DFT results

An Ar interstitial defect in cubic diamond (carbon) (electrically neutral) was studied in PBEsol (remark: from a small supercell, whose images affect the defect strongly), where its distance from Ar to C (the nearest C) equals 1.47 Å, its stretching force constant between Ar and C (the nearest C) equals 49.6 eV/Å², its distance from Ar to C (the 2nd to 3rd nearest C) equals 1.68 Å and its stretching force constant between Ar and C (the 2nd to 3rd nearest C) equals 17.1 eV/Å².